First-principles data

## amorphous HfO2 with 6.7 OH per nm², B atom (bonded to 3 C, and to O of the surface) of intact adsorbed BMe3, coverage 0.84 per nm²
HSE06 ΔSCF on r²SCAN+rVV10 geometries results
remark: not checked against measurements; one small patch, and a learned potential made the glass
core-level B 1s binding-energy shift (relative to B bonded to 3 C in gaseous BMe3): -3.06 eV